First-principles data

Formula & Symmetry & Case & Theory & Remark & Result \\
\hline
TaNi2Mo8 & C2/m & - & r2SCAN+rVV10 & - & N(E) within ~0.4 eV of EF 0.922 states/eV per atom \\
PtPd2Sn & P4/mmm & - & r²SCAN & - & N(E) within ~0.4 eV of EF 0.335 states/eV per atom \\
La4ZnAg2Ga & R3m & 25% unlike-species pairs, R3m ordering & BEEF-vdW & - & N(E) within ~0.4 eV of EF 1.046 states/eV per atom \\
MnCu5Al & P4/mmm & - & HSE & not the ground state & N(E) within ~0.4 eV of EF 0.283 states/eV per atom; maximum local spin moment 4.404 μB \\
Fe2Au5Si & Pbam & - & HISS & not the ground state & N(E) within ~0.4 eV of EF 0.261 states/eV per atom; spin polarization ratio near the Fermi energy -12.47 %; maximum local spin moment 3.166 μB \\
V4NO & I4_1md & - & optB86b-vdW & - & N(E) within ~0.4 eV of EF 0.814 states/eV per atom \\
RuCoNi2Si8 & R-3m & -3% axial strain along [1-100] at fixed cross-section & GGA-PBEsol & - & N(E) within ~0.4 eV of EF 0.257 states/eV per atom; E_strained − E_unstrained 10.53 meV atom⁻¹; uniaxial stress σ (positive in tension) -8.731 GPa \\
BaNi4O7 & P6_3/m & in the BaFe4O7 lattice & GGA-PBEsol & - & N(E) within ~0.4 eV of EF 0.499 states/eV per atom; spin polarization ratio near the Fermi energy -41.35 %; maximum local spin moment 1.361 μB \\
HfZr3Pb2As2 & P-3m1 & 17% unlike-species pairs, P-3m1 ordering & mBEEF & - & N(E) within ~0.4 eV of EF 0.667 states/eV per atom \\
Y3MoO6 & R-3 & under biaxial strain of +3% in the (10-10) plane & DFT-LDA & doubtful: a missing or small moment may come from starting with too little spin, or none & N(E) within ~0.4 eV of EF 0.583 states/eV per atom \\
Ti3GaN2 & P6_3/mmc & 7.5 GPa & HISS & - & N(E) within ~0.4 eV of EF 0.360 states/eV per atom \\
Ta2IrAl3 & P6_3/mmc & 16 GPa & optB88-vdW & - & N(E) within ~0.4 eV of EF 0.493 states/eV per atom \\
MoPt2Al4 & R-3m & - & r²SCAN & - & N(E) within ~0.4 eV of EF 0.616 states/eV per atom; arithmetic mean of the Voigt and Reuss shear moduli 74.75 GPa; Hill-averaged Young's modulus 195.7 GPa; elastic tensor component C11 275.0 GPa; elastic tensor component C12 120.8 GPa; elastic tensor component C13 117.8 GPa \\
ZrPt2In & Pm-3m & - & r2SCAN+SOC & - & N(E) within ~0.4 eV of EF 0.414 states/eV per atom \\
AuNiF6 & P3 & - & HISS & - & N(E) within ~0.4 eV of EF 0.131 states/eV per atom; spin polarization ratio near the Fermi energy 98.11 %; maximum local spin moment 1.671 μB \\
VFeNi4 & Cmmm & on the lattice of VFePd4 & DFT-LDA & doubtful & N(E) within ~0.4 eV of EF 1.347 states/eV per atom; maximum local spin moment 2.431 μB \\
NbW2Mo8 & C2/m & - & r²SCAN & - & N(E) within ~0.4 eV of EF 0.508 states/eV per atom \\
Si8Ge3C3Sn2 & Pm & - & r²SCAN & - & N(E) within ~0.4 eV of EF 0.098 states/eV per atom \\
YBa2Ag3O6 & P4/mmm & 8 GPa & r2SCAN-L & - & N(E) within ~0.4 eV of EF 0.107 states/eV per atom \\
Hf2Ta2Se7Te & Pm & - & DFT-LDA & - & N(E) within ~0.4 eV of EF 0.401 states/eV per atom \\
Ba3CaTa4Ir4 & I4mm & [100] axis strained uniaxially by +2.4% & GGA-PBEsol & - & N(E) within ~0.4 eV of EF 0.842 states/eV per atom; E_strained − E_unstrained 5.126 meV atom⁻¹; uniaxial stress σ (positive in tension) 2.561 GPa \\
Ni2InSn3 & P-4m2 & - & r2SCAN+rVV10 & - & N(E) within ~0.4 eV of EF 0.328 states/eV per atom; ΔE relative to the Pn-3m configuration 0.661 meV atom⁻¹ \\
GeSn11 & P31m & - & OFR2 & - & N(E) within ~0.4 eV of EF 0.075 states/eV per atom \\
Ir3RuS8 & R-3 & - & revTPSS & - & N(E) within ~0.4 eV of EF 0.612 states/eV per atom \\